Calculated properties

Calculations on a neutral Zn vacancy in Gd2Zn6Ge3 in P-62m (Zn-rich) with r2SCAN meta-GGA yield a formation energy E_f of 0.36 eV. With r²SCANh, we obtain for YHf5N4 in C2/m a V/N of 14.5 Å³ per atom. Calculations on NbTi₂O₆ in P4₂/mnm (element: H) with r2SCAN meta-GGA yield an average binding energy of interstitial H of -0.61 eV, a relative volume change on filling with hydrogen of 2.0 % and a number of H atoms inserted per formula unit of 0.5. With r²SCAN+rVV10, we obtain for La₈Te₂S₂I₅ in P3̄m1 a magnetization M of 0.00 Bohr magnetons per atom. Calculations on VFe₂Se₃ in P2₁/m with r²SCAN+rVV10 yield a site magnetic moment (max.) of 3.06 μB and a saturation magnetic polarisation Js of 0.00 T. With r2SCAN meta-GGA, we obtain for CaLa2Ni6 in P-3m1 a ρ of 7.81 g/cm³, an energy above the convex hull of competing phases of 20 meV/atom, an atomization energy per atom of 4.43 eV/atom and a density of states at the Fermi level of 0.68 per eV per atom. Calculations on As₂TeSe₆ in C2/m with r²SCAN+D4 yield an energy barrier for interlayer sliding of 1.88 meV Å⁻² and an interlayer sliding barrier (at the harder gap if there are two) of 1.88 meV Å⁻². With r2SCAN meta-GGA, we obtain for the Sn₂Mg₄La(221) surface in P4₂/mnm (remark: on (221), C next to La, H to La and Mg) a CH₄ dissociated-state energy with the fragments next to each other (r2SCAN meta-GGA) of -0.02 eV.